Computed values

| compound | symmetry | system | functional | remark | result |
|---|---|---|---|---|---|
| CdHgS2 | R3m | at 1.5 GPa | HISS | - | theoretical minimum direct energy gap 1.501 eV |
| tetragonal Ti2Nb2Ru | I4/mmm | - | DFT (r2SCAN) | without LO-TO splitting | highest optical phonon frequency at Γ 315 cm⁻¹ |